First-principles data

## Y$_2$Sc$_3$In$_3$N$_8$ in Pmm2, #25
PBE results
remark: doubtful
harmonic mean of the directional hole effective masses: 0.582 m_0

## Al$_5$GaTe$_2$Se$_4$, atomically thin sheet
LDA results
harmonic mean of the directional hole effective masses: 0.260 m_0

## GeCrTe3 in R-3, sheet, 2 layers
PBE+D3(BJ) results
remark: doubtful: the gap is so narrow that the bands may be inverted
harmonic mean of the directional hole effective masses: 0.208 m_0

## MoSeTe in P6$_3$mc, #186
WC results
harmonic mean of the directional hole effective masses: 1.104 m_0

## ZrGeSi$_4$N$_8$ in Pm, #6
GFN1-xTB (tight binding) results
remark: doubtful
harmonic mean of the directional hole effective masses: 2.275 m_0

## MgGeCSe in Pmm2, #25
PBE+D3 results
remark: doubtful: the gap is so narrow that the bands may be inverted
harmonic mean of the directional hole effective masses: 0.591 m_0

## Y2Sc2InN5 in I4/mmm
PBE results
harmonic mean of the directional hole effective masses: 0.374 m_0
Voigt–Reuss–Hill shear modulus: 117.7 GPa
aggregate Young's modulus Y (VRH): 285.5 GPa
c$_{11}$: 337.0 GPa
c$_{12}$: 70.36 GPa

## InGaSSe in R3m, #160
PBE+D3(BJ) results
harmonic mean of the directional hole effective masses: 0.283 m_0
Voigt–Reuss–Hill shear modulus: 18.34 GPa
aggregate Young's modulus Y (VRH): 45.63 GPa
c$_{11}$: 79.88 GPa
c$_{12}$: 23.03 GPa